r2SCAN+rVV10 run on hydroxylated (101) face of α-cristobalite SiO2 with 4.9 OH nm⁻² present as single silanols, band of the O-H stretch of weakly hydrogen-bonded OH bonded to Si (the lower in wavenumber of 2 such; 3 modes per cell) at the reacting site before the step O-SiMe3* + WF6 → O-WF5* + SiMe3F (earlier: SiMe3(NMe2) binds at O-H and loses NMe2 as HNMe2), 1.6 nm² cell (remark: not checked against measurements) finished: absolute IR intensity A per cell (E-field perpendicular to the surface) = 48 km/mol